According to r2SCAN molecular dynamics, the recoil ejection of HfCl4 from the surface of Cl-substituted a-HfO<sub>2</sub> that started with 6.7 OH per nm², with 6.7 Cl per nm² replacing OH (outward-normal kick to the whole HfCl<sub>4</sub> group incl. shared ligands, 2 Hf-O and 4 Cl-Hf bonds to the surface, Hf 2.37 Å below the highest atom, 1.19 nm² cell, 0 K, one trajectory, 11.8 eV recoil) (remark: a learned potential made the glass) has an atomic-sphere magnetic moment of the HfCl<sub>4</sub> group at t = 20.04 fs of 0.00 μB, an atomic-sphere magnetic moment of the HfCl<sub>4</sub> group at t = 44.04 fs of 0.00 μB, an atomic-sphere magnetic moment of the HfCl<sub>4</sub> group at t = 74.04 fs of 0.00 μB, an atomic-sphere magnetic moment of the HfCl<sub>4</sub> group at t = 110.04 fs of 0.00 μB, an atomic-sphere magnetic moment of the HfCl<sub>4</sub> group at t = 158.04 fs of 0.00 μB and an atomic-sphere magnetic moment of the HfCl<sub>4</sub> group at t = 227.04 fs of 0.00 μB.